non-crystalline SiCN hydrogenated to 39 at.% H (cell formula Si36N22C28H54), reaction Si-H + HF → Si-F + H2 of one molecule with one Si-H bond, one site selected for low TS energy, d(Si–H) = 1.5 Å, attacked Si with 1 H, 2 N and 1 C neighbors, leaving H with 1 Si by PBE0-D3(BJ) on r2SCAN+rVV10 geometries (remark: the glass is a bond-switching model) -> calculated Eg (Γ point, unreacted cell without the molecule) 5.46 eV, calculated supercell band gap at Γ with the unreacted molecule nearby 5.49 eV, calculated Γ-point band gap of the product supercell 5.46 eV
a-Si:H (10% H, H12Si108 cell), reaction Si-Si + H2 → Si-H + H-Si of one molecule with one Si-Si bond, one scissile bond of 2.34 Å, chosen for a low-energy TS, Si under attack linked to 4 Si, leaving-group Si linked to 4 Si at 93°, 104° and 139° to the scissile bond by PBE0-D3(BJ) on r2SCAN+rVV10 geometries (remark: a learned potential made the glass; the highest of 3 saddles) -> calculated zone-center band gap of the transition-state supercell 1.79 eV
amorphous Y2Si2O7 network, reaction Si-O + H2O → Si-OH + H-O of one molecule with one Si-O bond, one typical bond, r(Si–O) = 1.64 Å, CN(attacked Si) = 4 O, CN(leaving O) = 1 Si + 2 Y, θ at O = 97°, 124° relative to the bond by PBE0-D3(BJ) on r2SCAN+rVV10 geometries (remark: a learned potential made the glass; the highest of 2 saddles; a higher saddle may lie on the way) -> calculated zone-center band gap of the transition-state supercell 6.58 eV
amorphous SiN:H network in which H makes up 20% of the atoms (Si44N62H26 cell), reaction Si-H + CH3OH → Si-OCH3 + H2 of one molecule with one Si-H bond, single site chosen for low TS energy, bond length: 1.47 Å, attacked Si coordination: 1 H + 3 N, leaving H coordination: 1 Si by PBE0-D3(BJ) on r2SCAN+rVV10 geometries (remark: the glass is a bond-switching model) -> calculated Eg (Γ point, unreacted cell without the molecule) 5.73 eV, calculated supercell band gap at Γ with the unreacted molecule nearby 5.88 eV, calculated zone-center band gap of the transition-state supercell 5.78 eV, calculated Γ-point band gap of the product supercell 5.72 eV
amorphous ZrSiO4 network, reaction Si-O + H2O → Si-OH + H-O of one molecule with one Si-O bond, one typical bond, r(Si–O) = 1.67 Å, CN(attacked Si) = 4 O, CN(leaving O) = 1 Si + 2 Zr, θ at O = 126°, 129° relative to the bond by r2SCAN+rVV10 (remark: a learned potential made the glass; the attacked bond doesn't fully break) -> calculated zone-center band gap of the transition-state supercell 4.17 eV, calculated Γ-point band gap of the product supercell 4.18 eV
amorphous Si4O5N2 network, reaction Si-N + HF → Si-F + H-N of one molecule with one Si-N bond, one representative bond, length 1.73 Å, reacting Si center with 2 O and 2 N neighbors, departing N with 3 Si at 107° and 129° relative to the bond by PBE0-D3(BJ) on r2SCAN+rVV10 geometries (remark: a learned potential made the glass) -> calculated Eg (Γ point, unreacted cell without the molecule) 6.73 eV, calculated supercell band gap at Γ with the unreacted molecule nearby 6.74 eV
Si28B6P4O75 model of BPSG with three B and two P for every 14 Si, reaction Si-O + H2O → Si-OH + H-O of one molecule with one Si-O bond, for one 1.62 Å Si–O bond chosen for its low-energy transition state, attacked Si coordinated by 4 O, leaving O by 2 Si, Si–O–Si angle 144° by PBE0-D3(BJ) on r2SCAN+rVV10 geometries (remark: the glass is a bond-switching model) -> calculated Eg (Γ point, unreacted cell without the molecule) 7.81 eV, calculated supercell band gap at Γ with the unreacted molecule nearby 7.09 eV, calculated zone-center band gap of the transition-state supercell 7.81 eV, calculated Γ-point band gap of the product supercell 7.79 eV
hydrogenated amorphous silicon carbide (SiC:H) with 42% H (modelled as Si40C44H60), reaction Si-Si + H2 → Si-H + H-Si of one molecule with one Si-Si bond, at one 2.28 Å bond picked as typical, with the attacked Si bonded to 2 C and 2 Si, and the leaving Si to 3 C and 1 Si at angles of 103°, 112° and 117° to the bond by PBE0-D3(BJ) on r2SCAN+rVV10 geometries (remark: the glass is a bond-switching model; leaves out any barrier to the bond's final parting) -> calculated zone-center band gap of the transition-state supercell 3.76 eV
amorphous HfAl2O5 network, reaction Al-O + H2O → Al-OH + H-O of one molecule with one Al-O bond, one typical bond, r(Al–O) = 1.75 Å, CN(attacked Al) = 4 O, CN(leaving O) = 1 Al + 2 Hf, θ at O = 96°, 126° relative to the bond by PBE0-D3(BJ) on r2SCAN+rVV10 geometries (remark: a learned potential made the glass) -> calculated Eg (Γ point, unreacted cell without the molecule) 6.58 eV, calculated supercell band gap at Γ with the unreacted molecule nearby 6.36 eV
amorphous SiOₓ with x = 1.75 (modelled as Si40O70), reaction Si-Si + H2O → Si-OH + H-Si of one molecule with one Si-Si bond, at one 2.32 Å bond picked for a low transition state and as typical, with the attacked Si bonded to 3 O and 1 Si, and the leaving Si to 3 O and 1 Si at angles of 103°, 111° and 119° to the bond by PBE0-D3(BJ) on r2SCAN+rVV10 geometries (remark: the glass is a bond-switching model) -> calculated Eg (Γ point, unreacted cell without the molecule) 6.75 eV, calculated supercell band gap at Γ with the unreacted molecule nearby 6.72 eV, calculated zone-center band gap of the transition-state supercell 6.73 eV, calculated Γ-point band gap of the product supercell 6.82 eV
amorphous HfSiO4 network, reaction Hf-O + NH3 → Hf-NH2 + H-O of one molecule with one Hf-O bond, one typical reaction site, bond length 2.07 Å, first shell of the attacked Hf: 6 O, of the leaving O: 1 Si and 2 Hf at 100° and 141° to the bond by PBE0-D3(BJ) on r2SCAN+rVV10 geometries (remark: a learned potential made the glass) -> calculated Eg (Γ point, unreacted cell without the molecule) 6.57 eV, calculated supercell band gap at Γ with the unreacted molecule nearby 6.56 eV
amorphous Si3N4 network, reaction Si-N + H2S → Si-SH + H-N of one molecule with one Si-N bond, at a typical 1.74 Å bond making Si–N–Si angles of 109° and 130°, target Si bonded to 4 N, leaving N to 3 Si by PBE0-D3(BJ) on r2SCAN+rVV10 geometries (remark: a learned potential made the glass; the attacked bond doesn't fully break) -> calculated zone-center band gap of the transition-state supercell 4.66 eV, calculated Γ-point band gap of the product supercell 5.00 eV
amorphous SiO2 with one OH group per six Si atoms (Si36O75H6 model), reaction Si-OH + HF → Si-F + H2O of one molecule with one Si-OH bond, for cleavage of one typical Si–O bond of length 1.61 Å, Si center bound to 4 O, departing O bound to 1 H and 1 Si, Si–O–H angle 127° by PBE0-D3(BJ) on r2SCAN+rVV10 geometries (remark: the glass is a bond-switching model; the highest of 2 saddles) -> calculated zone-center band gap of the transition-state supercell 8.02 eV
amorphous Y2O3 network, reaction Y-O + HF → Y-F + H-O of one molecule with one Y-O bond, for cleavage of one 2.18 Å bond chosen for its low final-state energy, with attack on Y bound to 6 O and the leaving O bridging 3 Y at 98° and 110° to the cleaved bond by PBE0-D3(BJ) on r2SCAN+rVV10 geometries (remark: a learned potential made the glass; the molecule falls apart with no barrier; the attacked bond doesn't fully break) -> calculated Γ-point band gap of the product supercell 6.01 eV
amorphous carbon-doped silicon oxide (SiCOH) with a methyl/Si molar ratio of two thirds (represented by Si27C18O45H54), reaction Si-O + H2 → Si-H + H-O of one molecule with one Si-O bond, one bond chosen as representative, 1.64 Å long, coordination 3 O + 1 C at the attacked Si and 2 Si at the leaving O, angle at that O 134° by PBE0-D3(BJ) on r2SCAN+rVV10 geometries (remark: the glass is a bond-switching model) -> calculated Eg (Γ point, unreacted cell without the molecule) 7.88 eV, calculated supercell band gap at Γ with the unreacted molecule nearby 7.94 eV, calculated zone-center band gap of the transition-state supercell 6.61 eV, calculated Γ-point band gap of the product supercell 7.76 eV
amorphous Ta2O5 network, reaction Ta-O + NH3 → Ta-NH2 + H-O of one molecule with one Ta-O bond, for one 2.04 Å Ta–O bond chosen for its low-energy transition state, attacked Ta coordinated by 6 O, leaving O by 2 Ta, Ta–O–Ta angle 110° by PBE0-D3(BJ) on r2SCAN+rVV10 geometries (remark: a learned potential made the glass) -> calculated Eg (Γ point, unreacted cell without the molecule) 5.52 eV, calculated supercell band gap at Γ with the unreacted molecule nearby 5.46 eV
amorphous carbon-doped silicon oxide (SiCOH) with a methyl/Si molar ratio of unity (represented by Si22C22O33H66), reaction Si-O + HBr → Si-Br + H-O of one molecule with one Si-O bond, at one 1.64 Å bond picked for a low transition state, with the attacked Si bonded to O at 1.62, O at 1.64, O at 1.65 and C at 1.84 Å, and the leaving O to 2 Si at an angle of 127° to the bond by PBE0-D3(BJ) on r2SCAN+rVV10 geometries (remark: the glass is a bond-switching model) -> calculated Eg (Γ point, unreacted cell without the molecule) 7.60 eV, calculated supercell band gap at Γ with the unreacted molecule nearby 7.72 eV, calculated zone-center band gap of the transition-state supercell 7.07 eV, calculated Γ-point band gap of the product supercell 7.58 eV
a-SiOCN (11 at.% H, Si40O40N18C10H14 supercell), reaction Si-O + H2O → Si-OH + H-O of one molecule with one Si-O bond, scissile bond of 1.65 Å chosen to give a low-energy transition structure, attacked Si center bearing 2 O and 2 N, departing O 2-fold coordinated by Si with a bond angle of 134° by PBE0-D3(BJ) on r2SCAN+rVV10 geometries (remark: the glass is a bond-switching model) -> calculated Eg (Γ point, unreacted cell without the molecule) 6.04 eV, calculated supercell band gap at Γ with the unreacted molecule nearby 6.02 eV, calculated zone-center band gap of the transition-state supercell 6.20 eV, calculated Γ-point band gap of the product supercell 6.14 eV
amorphous Si2N2O, reaction Si-O + H2O → Si-OH + H-O of one molecule with one Si-O bond, at one 1.64 Å bond picked as typical, with the attacked Si bonded to 1 O and 3 N, and the leaving O to 2 Si at an angle of 114° to the bond by r2SCAN+rVV10 (remark: a learned potential made the glass; the attacked bond doesn't fully break) -> calculated zone-center band gap of the transition-state supercell 3.28 eV, calculated Γ-point band gap of the product supercell 3.25 eV
a-SiBCN (8 at.% H, Si28B24N54C8H10 supercell), reaction B-C + HF → B-F + H-C of one molecule with one B-C bond, at one 1.64 Å bond picked for a low product, with the attacked B bonded to 1 N and 2 C, and the leaving C to 2 B and 2 Si at angles of 91°, 117° and 121° to the bond by r2SCAN+rVV10 (remark: the glass is a bond-switching model; this glass's gap and easiest reactions may be those of defects; the molecule splits at another bond first) -> calculated Γ-point band gap of the product supercell 2.18 eV
densified non-crystalline SiO2, reaction Si-O + HF → Si-F + H-O of one molecule with one Si-O bond, a single 1.64 Å bond, picked for its low product energy, between the attacked Si (bound to 4 O) and the leaving O (bound to 2 Si, bond angle 123°) by PBE0-D3(BJ) on r2SCAN+rVV10 geometries (remark: the glass is a bond-switching model; a higher saddle may lie on the way) -> calculated zone-center band gap of the transition-state supercell 8.22 eV
amorphous Al2O3 network, reaction Al-O + HF → Al-F + H-O of one molecule with one Al-O bond, a single 1.68 Å bond, picked for its low product energy, between the attacked Al (bound to 4 O) and the leaving O (bound to 2 Al, bond angle 125°) by PBE0-D3(BJ) on r2SCAN+rVV10 geometries (remark: a learned potential made the glass; the molecule falls apart with no barrier; the attacked bond doesn't fully break) -> calculated Γ-point band gap of the product supercell 6.39 eV
amorphous InGaZnO4, reaction Zn-O + H2O → Zn-OH + H-O of one molecule with one Zn-O bond, at one 1.89 Å bond picked as typical, with the attacked Zn bonded to 4 O, and the leaving O to 2 Ga and 1 Zn at angles of 114° and 128° to the bond by r2SCAN+rVV10 (remark: a learned potential made the glass; the attacked bond doesn't fully break) -> calculated zone-center band gap of the transition-state supercell 1.38 eV, calculated Γ-point band gap of the product supercell 1.45 eV
amorphous TiO2 network, reaction Ti-O + H2 → Ti-H + H-O of one molecule with one Ti-O bond, at a typical 1.92 Å bond making Ti–O–Ti angles of 97° and 155°, target Ti bonded to 6 O, leaving O to 3 Ti by PBE0-D3(BJ) on r2SCAN+rVV10 geometries (remark: a learned potential made the glass) -> calculated Eg (Γ point, unreacted cell without the molecule) 4.96 eV, calculated supercell band gap at Γ with the unreacted molecule nearby 4.91 eV